Simulation summary

Crystal; Symmetry; Case; Functional; Cell volume per atom [Å^3/atom]
Sn3Si; P3m1; -1% biaxial strain in the (0001) plane; PBE+D3(BJ); 30.9